{"formula": "gas-phase reaction GaH2(OSiMe3) → GaH2 + OSiMe3", "xc": "a collision-limit estimate on r²SCAN-D4//PBE0-D3(BJ)", "remark": "not checked against measurements", "log10 of an upper bound on the high-pressure rate constant in s⁻¹ (200 °C)": -30.4, "log10 of an upper bound on the high-pressure rate constant in s⁻¹ (300 °C)": -21.9, "log10 of an upper bound on the high-pressure rate constant in s⁻¹ (400 °C)": -15.9}